Crystal  Symmetry  System  Method  Remark  Result
(011) La5N4F surface  Immm, #71  a half layer of F termination above La  r2SCAN  -  work function φ 1.99 eV
Zn3Se2S  Cc  (010) surface, ending in Zn2SeS over Zn2Se2  r2SCAN  -  azimuthally averaged tensile surface stress 0.1 N/m
KH2PO2 (potassium hypophosphite)  C2/c, #15  (001)-oriented surface, H termination above O, from the bulk band edges  r2SCAN  -  valence band maximum below the vacuum level 6.23 eV
ordered Cd0.2Zn0.8Se  I-4m2, #119  Se_Zn defect, site 4e at 0 0 0.2  r²SCAN with HSE06 band edges  further charges may be stable  free-to-bound emission linewidth at 300 K (electron capture in charge state +1) 0.39 eV
BaCa3Zn2  P4mm  (100) surface, ending in BaCaZn over Ca2Zn and, on the other side, ending in Ca2Zn over BaCaZn  r2SCAN  -  average surface energy 0.70 J m⁻²; directionally averaged mean tensile surface stress f 0.2 N/m
(013) ordered BaTe0.25Se0.5S0.25 surface  Imma, #74  a half layer of Ba termination above Se3S and, on the other side, a half layer of Ba termination above Te2SeS  r²SCAN+rVV10  -  average surface energy 0.69 J m⁻²; filled surface-state level above Ev 0.33 eV; directionally averaged mean tensile surface stress f 0.0 N/m
monoclinic hafnium molybdate  C2/c, #15  Fe_Hf defect  r²SCAN with HSE06 band edges  -  (+2/+1) level relative to the valence band maximum 0.83 eV; (+2/+1) level's depth below the conduction band minimum 3.55 eV; (+1/0) level relative to the valence band maximum 0.90 eV; donor ionization energy (+1/0) 3.48 eV; acceptor ionization energy (0/-1) 1.15 eV; (0/-1) level's depth below the conduction band minimum 3.22 eV
Si2ON2  Cmc21  interstitial Si  r²SCAN with HSE06 band edges  -  free-to-bound emission linewidth at 300 K (hole capture in charge state 0) 0.79 eV
AgTlGeBr4  P21/m, #11  -  r²SCAN+rVV10  -  average volume per atom 29.8 Å3/atom
Sn0.75V0.25O2  P42/mnm, #136  chemically disordered alloy  r²SCAN+U  -  average V–O bond length 1.97 angstrom; average Sn–O bond length 2.06 angstrom
(210) In2Ba6O surface  Fm-3m, #225  a half layer of Ba2In2 termination above Ba  r2SCAN  -  work function φ 2.22 eV
(100) CuAu-I ordered In0.5Ga0.5As surface  -  InAs termination above GaAs and, on the other side, GaAs termination above InAs  r²SCAN+rVV10  -  average surface energy 0.74 J m⁻²; directionally averaged mean tensile surface stress f 0.6 N/m
(110) L12 Ir3Ti surface  -  TiIr termination above 2 Ir  r2SCAN  -  work function φ 4.25 eV
(001) Ga4GeSb2Te surface  I-42m, #121  a half layer of Ga termination above GeTe, from the bulk band edges  r²SCAN+rVV10  -  valence band maximum below the vacuum level 4.56 eV
Al2InP3  Cc, #9  P_In defect  r²SCAN with HSE06 band edges  further charges may be stable  free-to-bound emission linewidth at 300 K (electron capture in charge state +2) 0.35 eV
AuGa2  Fm-3m  (111) surface, ending in Ga over Au  r2SCAN  -  azimuthally averaged tensile surface stress 0.7 N/m